Calculated properties

When SrAg6In6 in Immm is calculated with r2SCAN, the 4d-projected electron count per Ag site in the occupied bands is 9.8, the DOS-weighted average of E − E_F over occupied Ag 4d states is -5.22 eV, the 5s-projected electron count per In site in the occupied bands is 1.3, the DOS-weighted average of E − E_F over occupied In 5s states is -5.48 eV, the 5p-projected electron count per In site in the occupied bands is 2.3 and the DOS-weighted average of E − E_F over occupied In 5p states is -3.08 eV.

When Tl2CeInCl6 in P21/c is calculated with r²SCAN+U, the net magnetic moment μ is 0.1 μ_B/atom.